DFT results

We ran optB88-vdW on B2 LaMg and found that its formation energy per atom is -0.10 eV/atom. In experiments on it, the formation enthalpy is -4.3 kcal/mol, or -0.0932 eV/atom (298 K).